Calculated properties

Compound & System & Method & Remark & Result \\
\hline
amorphous Al2O3 with 7.2×10¹⁴ OH/cm² & reaction Mo(CO)6 → Mo(CO)5* + CO at a full inhibitor layer of trichloro(propyl)silane (bound by Si(nPr)Cl3 + H* → SiC3H7Cl2* + HCl; 2.7 per nm²), slab cell with a surface area of 1.11 nm² & r2SCAN+rVV10 & one patch of a glass that a learned potential made; the slab has a lower form & Mo–O distance between the reacting atoms in the transition state 2.74 Å; Mo–C distance between the reacting atoms in the transition state 2.83 Å \\
amorphous SiO2 with 4.1×10¹⁴ OH/cm² & reaction [C2H5O]* + MoO2Cl2 → Cl* + [C2H5O]MoO2Cl at a full inhibitor layer of ethanol (bound by EtOH + OH* → C2H5O* + H2O; 3.4 per nm²), less one molecule per cell,, slab cell with a surface area of 1.45 nm² & r2SCAN+rVV10 & one patch of a glass that a learned potential made; the slab has a lower form & Mo–O distance between the reacting atoms in the transition state 2.15 Å; Cl–Si distance between the reacting atoms in the transition state 2.59 Å; Mo–Cl distance between the reacting atoms in the transition state 2.56 Å; O–Si distance between the reacting atoms in the transition state 1.76 Å \\
a-WO3 surface (4.1 OH nm⁻²) representing the native oxide of tungsten & reaction [C2H3O2]* + MoO2Cl2 → Cl* + [C2H3O2]MoO2Cl at a full inhibitor layer of acetic acid (bound by AcOH + OH* → C2H3O2* + H2O; 3.4 per nm²), slab cell with a surface area of 1.46 nm² & r2SCAN+rVV10 & one patch of a glass that a learned potential made & Mo–O distance between the reacting atoms in the transition state 2.60 Å; Cl–W distance between the reacting atoms in the transition state 3.32 Å; Mo–Cl distance between the reacting atoms in the transition state 2.39 Å; O–W distance between the reacting atoms in the transition state 2.08 Å \\